First-principles data

Ga-Zn-O in the amorphous phase (Ga:Zn at. ratio 5:1), O atom (bonded to 3 Ga; 3.17 Å from the defect) (the lower in shift of 2 such) at an O vacancy (charge +2; the missing O was bonded to 3 Ga; nearest metals Ga at 1.9 Å, Ga at 2.8 Å, Ga at 2.9 Å, Ga at 3.1 Å and Ga at 3.6 Å)
functional: r²SCAN
remark: not checked against measurements; a learned potential made the glass; includes a lasting rearrangement of the glass; without the cell's charged background, about 0.2 eV higher per unit of positive charge; with the core hole its sign may differ
initial-state O 1s core-level shift (CLS) from the mean O binding energy in the defect-free film: 0.14 eV
initial-state O 1s core-level binding energy shift relative to the same atom in the defect-free structure: 0.17 eV

amorphous 3:2:1 indium-gallium-zinc oxide, O atom (bonded to 2 In, 1 Ga and 1 Zn; 3.29 Å from the defect) at an O vacancy (charge 0; the missing O was bonded to 1 In, 2 Ga and 1 Zn; nearest metals In at 1.6 Å, Ga at 1.6 Å, Ga at 2.7 Å, Zn at 3.1 Å and Ga at 3.2 Å)
functional: r²SCAN
remark: not checked against measurements; a learned potential made the glass; the structure isn't a minimum in HSE06; with the core hole its sign may differ
initial-state O 1s core-level shift (CLS) from the mean O binding energy in the defect-free film: 0.09 eV
initial-state O 1s core-level binding energy shift relative to the same atom in the defect-free structure: -0.31 eV

In-Zn-O in the amorphous phase (In:Zn at. ratio 1:5), O atom (bonded to 1 In and 3 Zn; 2.79 Å from the defect) at interstitial H (charge -1; as H on metal; nearest metals Zn at 1.7 Å, Zn at 1.8 Å, Zn at 2.2 Å, Zn at 2.7 Å and Zn at 2.7 Å)
functional: r²SCAN
remark: not checked against measurements; a learned potential made the glass; usually not the lowest form at this charge; without the cell's charged background, about 0.2 eV higher per unit of positive charge; with the core hole its sign may differ
initial-state O 1s core-level shift (CLS) from the mean O binding energy in the defect-free film: 0.64 eV
initial-state O 1s core-level binding energy shift relative to the same atom in the defect-free structure: -0.11 eV

amorphous In-Ga-Zn oxide (In:Ga:Zn = 1:1:4), O atom (bonded to 1 Ga and 3 Zn; 3.90 Å from the defect) at an O vacancy with one H 3.0 Å away (charge -1; as H on metal; the missing O was bonded to 1 In and 2 Zn; the metals nearest to the vacant site are In at 1.5 Å, Zn at 1.7 Å, Zn at 2.6 Å, Ga at 3.1 Å and Zn at 3.1 Å)
functional: r²SCAN
remark: not checked against measurements; a learned potential made the glass; metals trap two of the electrons, and in HSE06 such forms are almost never as stable as charge +1; without the cell's charged background, about 0.2 eV higher per unit of positive charge; with the core hole its sign may differ
initial-state O 1s core-level shift (CLS) from the mean O binding energy in the defect-free film: 0.15 eV
initial-state O 1s core-level binding energy shift relative to the same atom in the defect-free structure: -0.12 eV

In-Ga-O in the amorphous phase (In:Ga at. ratio 2:1), O atom (bonded to 2 In and 1 Ga; to 3 In and 1 Ga without the defect; 2.15 Å from the defect) at an O vacancy (charge +2; the missing O was bonded to 2 In and 1 Ga; nearest metals Ga at 2.1 Å, In at 2.3 Å, In at 2.4 Å, In at 3.4 Å and In at 3.6 Å)
functional: r²SCAN
remark: not checked against measurements; a learned potential made the glass; without the cell's charged background, about 0.2 eV higher per unit of positive charge; with the core hole its sign may differ
initial-state O 1s core-level shift (CLS) from the mean O binding energy in the defect-free film: 0.54 eV
initial-state O 1s core-level binding energy shift relative to the same atom in the defect-free structure: 0.54 eV

Ga-Zn-O in the amorphous phase (Ga:Zn at. ratio 1:2), O atom (bonded to 2 Ga and 2 Zn; 3.83 Å from the defect) at an O vacancy (charge +2; the missing O was bonded to 1 Ga and 2 Zn; nearest metals Zn at 1.7 Å, Ga at 2.6 Å, Zn at 3.1 Å, Zn at 3.2 Å and Ga at 3.3 Å)
functional: r²SCAN
remark: not checked against measurements; a learned potential made the glass; without the cell's charged background, about 0.2 eV higher per unit of positive charge; with the core hole its sign may differ
initial-state O 1s core-level shift (CLS) from the mean O binding energy in the defect-free film: 0.25 eV
initial-state O 1s core-level binding energy shift relative to the same atom in the defect-free structure: -0.08 eV

a-InGaZnO4 (cooling rate 3 K/ps), O atom (bonded to 2 In and 1 Ga; 3.96 Å from the defect) at an O vacancy with one H 2.2 Å away (charge -1; as H on metal; the missing O was bonded to 2 Ga and 1 Zn; the metals nearest to the vacant site are Ga at 1.6 Å, Ga at 1.6 Å, Zn at 2.1 Å, Ga at 3.2 Å and Zn at 3.4 Å)
functional: r²SCAN
remark: not checked against measurements; a learned potential made the glass; metals trap two of the electrons, and in HSE06 such forms are almost never as stable as charge +1; without the cell's charged background, about 0.2 eV higher per unit of positive charge; with the core hole its sign may differ
initial-state O 1s core-level shift (CLS) from the mean O binding energy in the defect-free film: -0.82 eV
initial-state O 1s core-level binding energy shift relative to the same atom in the defect-free structure: -0.17 eV

In-Ga-O in the amorphous phase (In:Ga at. ratio 1:5), O atom (of a hydroxyl; neighbours Ga at 1.84 Å (which has 4 O), In at 2.15 Å (6 O); H at 0.987 Å; 0.99 Å from the defect) at interstitial H (charge +1; as a hydroxyl; nearest metals Ga at 2.2 Å, Ga at 2.5 Å, In at 2.6 Å, Ga at 2.8 Å and Ga at 3.0 Å)
functional: r²SCAN
remark: not checked against measurements; a learned potential made the glass; without the cell's charged background, about 0.2 eV higher per unit of positive charge; with the core hole its sign may differ
initial-state O 1s core-level shift (CLS) from the mean O binding energy in the defect-free film: 0.78 eV
initial-state O 1s core-level binding energy shift relative to the same atom in the defect-free structure: 1.20 eV

amorphous In-Ga-Zn oxide (In:Ga:Zn = 2:1:3), O atom (bonded to 1 In and 2 Ga; 2.87 Å from the defect) at an O vacancy holding one H (charge -1; as H on metal; the missing O was bonded to 1 Ga and 3 Zn; nearest metals Ga at 1.8 Å, Zn at 1.9 Å, Zn at 2.5 Å, Zn at 2.9 Å and Zn at 3.3 Å)
functional: r²SCAN
remark: not checked against measurements; a learned potential made the glass; it may ionize in a larger cell; metals trap two of the electrons, and in HSE06 such forms are almost never as stable as charge +1; without the cell's charged background, about 0.2 eV higher per unit of positive charge; with the core hole its sign may differ
initial-state O 1s core-level shift (CLS) from the mean O binding energy in the defect-free film: 0.19 eV
initial-state O 1s core-level binding energy shift relative to the same atom in the defect-free structure: 0.09 eV

In-Ga-O in the amorphous phase (In:Ga at. ratio 1:1), O atom (neighbours Ga at 1.84 Å (which has 4 O), In at 2.08 Å (5 O), In at 2.14 Å (5 O); 3.66 Å from the defect) at an O vacancy (charge +2; the missing O was bonded to 1 In and 2 Ga; nearest metals Ga at 1.7 Å, Ga at 1.8 Å, In at 2.1 Å, Ga at 2.9 Å and Ga at 3.2 Å)
functional: r²SCAN
remark: not checked against measurements; a learned potential made the glass; includes a lasting rearrangement of the glass; without the cell's charged background, about 0.2 eV higher per unit of positive charge; with the core hole its sign may differ
initial-state O 1s core-level shift (CLS) from the mean O binding energy in the defect-free film: 0.22 eV
initial-state O 1s core-level binding energy shift relative to the same atom in the defect-free structure: 0.75 eV

amorphous 10:1:1 indium-gallium-zinc oxide, O atom (bonded to 4 In; 2.48 Å from the defect) at an O vacancy (charge 0; the missing O was bonded to 4 In; nearest metals In at 1.4 Å, In at 2.1 Å, In at 2.2 Å, In at 2.5 Å and In at 3.8 Å)
functional: r²SCAN
remark: not checked against measurements; a learned potential made the glass; it may ionize in a larger cell; with the core hole its sign may differ
initial-state O 1s core-level shift (CLS) from the mean O binding energy in the defect-free film: 0.53 eV
initial-state O 1s core-level binding energy shift relative to the same atom in the defect-free structure: 0.29 eV

amorphous In-Zn oxide (In:Zn = 1:3), O atom (bonded to 4 Zn; 3.29 Å from the defect) at an O vacancy (charge 0; the missing O was bonded to 1 In and 3 Zn; nearest metals Zn at 1.5 Å, Zn at 1.5 Å, In at 2.1 Å, Zn at 2.5 Å and Zn at 3.0 Å)
functional: r²SCAN
remark: not checked against measurements; a learned potential made the glass; it may ionize in a larger cell; with the core hole its sign may differ
initial-state O 1s core-level shift (CLS) from the mean O binding energy in the defect-free film: 0.47 eV
initial-state O 1s core-level binding energy shift relative to the same atom in the defect-free structure: -0.13 eV